## Mo3Si (trimolybdenum silicide) (space group Pm-3n), free-standing 0.78 nm diameter [100] nanowire, 16 atoms per repeat, as Mo12Si4, 300 K, current along the wire
DFT (r2SCAN) results
remark: not checked against measurements; magnetic here, unlike the bulk, perhaps spuriously
G_ball: 4.77 G₀
Sharvin conductance per unit area: 0.773 ×10¹⁵ S/m²
(G_bal/A)/(G_bal/A)_bulk: 0.936
electrical conductivity normalized to the bulk value for the same constant relaxation time: 0.649
ratio of majority-spin to total ballistic conductance: 44 %

## PdSi (space group Pnma), free-standing 0.43 nm diameter [001] nanowire, 6 atoms per repeat, as Pd3Si3, 300 K, current along the wire
PBEsol + non-self-consistent spin-orbit coupling on rescaled r2SCAN geometries results
remark: not checked against measurements; partly reconstructed from the ideal cut
ballistic conductance G_b with E_F shifted by -0.2 eV: 0.0615 G₀
ballistic conductance G_b with E_F shifted by -0.1 eV: 0.0014 G₀
ballistic conductance G_b with E_F shifted by +0.1 eV: 0.0023 G₀
ballistic conductance G_b with E_F shifted by +0.2 eV: 0.100 G₀

## Cu3Al (space group Pmmn), free-standing 0.64 nm diameter [001] nanowire, with the a axis shorter than b, 12 atoms per repeat, as Al3Cu9, 300 K, current along the wire
DFT (r2SCAN) results
remark: not checked against measurements; partly reconstructed from the ideal cut; another spin state competes
ballistic conductance G_b with E_F shifted by -0.2 eV: 3.05 G₀
ballistic conductance G_b with E_F shifted by -0.1 eV: 3.22 G₀
ballistic conductance G_b with E_F shifted by +0.1 eV: 2.76 G₀
ballistic conductance G_b with E_F shifted by +0.2 eV: 3.08 G₀

## Ni2Si (dinickel silicide) (space group Pnma), free-standing 0.81 nm diameter [100] nanowire, 24 atoms per repeat, as Ni16Si8, 300 K, current along the wire
PBEsol on rescaled r2SCAN geometries results
remark: not checked against measurements; partly reconstructed from the ideal cut; very sensitive to the Fermi level
ballistic conductance G_b with E_F shifted by -0.2 eV: 3.24 G₀
ballistic conductance G_b with E_F shifted by -0.1 eV: 3.28 G₀
ballistic conductance G_b with E_F shifted by +0.1 eV: 4.02 G₀
ballistic conductance G_b with E_F shifted by +0.2 eV: 5.48 G₀

## TaAs (tantalum monoarsenide) (space group I4_1md), free-standing 1.24 nm diameter [100] nanowire, 24 atoms per repeat, as Ta12As12, 300 K, current along the wire
DFT (r2SCAN) results
remark: not checked against measurements; partly reconstructed from the ideal cut; magnetic here, unlike the bulk, perhaps spuriously; another spin state competes; another spin state is nearly tied, and may conduct very differently
G_ball: 2.14 G₀
Sharvin conductance per unit area: 0.137 ×10¹⁵ S/m²
(G_bal/A)/(G_bal/A)_bulk: 3.36
electrical conductivity normalized to the bulk value for the same constant relaxation time: 1.14
ratio of majority-spin to total ballistic conductance: 46 %

## ZrN (zirconium(III) nitride) (space group Fm-3m), free-standing 0.45 nm diameter [100] nanowire, 6 atoms per repeat, as Zr3N3, 300 K, current along the wire
DFT (r2SCAN) results
remark: not checked against measurements; magnetic here, unlike the bulk, perhaps spuriously; another spin state competes
G_ball: 1.46 G₀
Sharvin conductance per unit area: 0.717 ×10¹⁵ S/m²
(G_bal/A)/(G_bal/A)_bulk: 0.683
electrical conductivity normalized to the bulk value for the same constant relaxation time: 0.311
ratio of majority-spin to total ballistic conductance: 66 %

## Al3Pd2 (space group P-3m1), free-standing 0.63 nm diameter [0001] nanowire, 10 atoms per repeat, as Al6Pd4, 300 K, current along the wire
DFT (r2SCAN) results
remark: not checked against measurements
ballistic conductance G_b with E_F shifted by -0.2 eV: 3.57 G₀
ballistic conductance G_b with E_F shifted by -0.1 eV: 0.522 G₀
ballistic conductance G_b with E_F shifted by +0.1 eV: 0.182 G₀
ballistic conductance G_b with E_F shifted by +0.2 eV: 0.916 G₀

## Al3Os2 (space group I4/mmm), free-standing 0.47 nm diameter [100] nanowire, 4 atoms per repeat, as Al2Os2, 300 K, current along the wire
RPBE on rescaled r2SCAN geometries results
remark: not checked against measurements; the relaxation wasn't fully converged
G_ball: 3.03 G₀
Sharvin conductance per unit area: 1.30 ×10¹⁵ S/m²
(G_bal/A)/(G_bal/A)_bulk: 2.43
electrical conductivity normalized to the bulk value for the same constant relaxation time: 2.88
ratio of majority-spin to total ballistic conductance: 34 %